Calculated properties

When tetrakis(dimethylamido)hafnium adsorbed on a full inhibitor layer of bis(dimethylamino)dimethylsilane (bound by SiMe2(NMe2)2 + H* → SiC4H12N* + C2H7N; 2.1 per nm²) on amorphous SiO2 with 4.1 OH per nm² (1.45 nm² cell) is calculated with transition-state theory on HSE06-D3(BJ)//r2SCAN+rVV10 (remark: not checked against measurements; one patch of a glass that a learned potential made; the slab has a lower form; with estimated vibrations), the common logarithm of k_des in s⁻¹ for the molecularly adsorbed species leaving intact at 150 °C is 11.4 and the common logarithm of k_des in s⁻¹ for the molecularly adsorbed species leaving intact at 250 °C is 12.9.

When H2 adsorbed on a full inhibitor layer of bis(dimethylamino)dimethylsilane (bound by SiMe2(NMe2)2 + H* → SiC4H12N* + C2H7N; 1.7 per nm²) on amorphous HfO2 with 6.7 OH per nm² (1.19 nm² cell) is calculated with transition-state theory on ωB97M-V//r2SCAN+rVV10 (remark: r2SCAN+rVV10 missed its lab check on layers' densities and losses; one patch of a glass that a learned potential made), the common logarithm of k_des in s⁻¹ for the molecularly adsorbed species leaving intact at 150 °C is 12.2, the common logarithm of k_des in s⁻¹ for the molecularly adsorbed species leaving intact at 250 °C is 12.2, the common logarithm of k_des in s⁻¹ for the molecularly adsorbed species leaving intact at 350 °C is 12.1 and the common logarithm of k_des in s⁻¹ for the molecularly adsorbed species leaving intact at 450 °C is 12.1.

We ran transition-state theory on optB88-vdW//r2SCAN+rVV10 on H2 adsorbed on a full inhibitor layer of HCOOH (bound by HCOOH → CHO2* + ½ H2; 6.7 per nm²) on clean Cu(111) surface (surface cell area 1.48 nm²) (remark: r2SCAN+rVV10 missed its lab check on layers' densities and losses) and found that its common logarithm of k_des in s⁻¹ for the molecularly adsorbed species leaving intact at 450 °C is 13.1.

When (benzene)(1,3-cyclohexadiene)ruthenium adsorbed on a full inhibitor layer of acetylacetone (enol) (bound by Hacac → C5H7O2* + ½ H2; 3.4 per nm²) on clean (100) surface of TiN (surface cell area 1.78 nm²) is calculated with transition-state theory on optB88-vdW//r2SCAN+rVV10 (remark: not checked against measurements; its electronic state is in doubt; with estimated vibrations), the common logarithm of k_des in s⁻¹ for the molecularly adsorbed species leaving intact at 150 °C is 10.2, the common logarithm of k_des in s⁻¹ for the molecularly adsorbed species leaving intact at 250 °C is 11.7 and the common logarithm of k_des in s⁻¹ for the molecularly adsorbed species leaving intact at 350 °C is 12.7.